Computed values

- Br6PaTi (C2/m, #12): r²SCAN+U+rVV10 magnitude of the Pa spin magnetic moment with spin-orbit coupling 0.96 μ_B, magnitude of the Ti spin magnetic moment with spin-orbit coupling 1.57 μ_B, net spin magnetic moment including spin–orbit interaction 2.93 μB per formula unit
- O8S2TcTl (R-3, #148): r²SCAN magnitude of the Tc spin magnetic moment with spin-orbit coupling 1.23 μ_B, net spin magnetic moment including spin–orbit interaction 2.00 μB per formula unit